When a C atom (bonded to 3 H and N; one of 2 alike) of gaseous 2-dimethylaminoethanol (Hdmae) (isolated molecule) is calculated with HSE06 ΔSCF on r²SCAN+rVV10 geometries, the core-level C 1s binding energy (from the vacuum level, calibrated to one measured line) is 291.50 eV and the core-level C 1s binding-energy shift (relative to C bonded to 4 H in gaseous CH4) is 0.66 eV. We ran r²SCAN on HSE06 geometries on O on C's site next to a vacancy of Si in 3C-SiC in F-43m (3C polytype, charge -1, spin 1/2, about Cs symmetry, nucleus: C with 4 Si at 1.88 to 1.91 Å, 2.93 Å from the atom with the most spin) (remark: in a test radical the isotropic part was over 25% off the all-electron value) and found that its isotropic ¹³C hyperfine coupling a is 17.2 MHz and its axial ¹³C hyperfine coupling b (A∥ = a + 2b) is 3.48 MHz.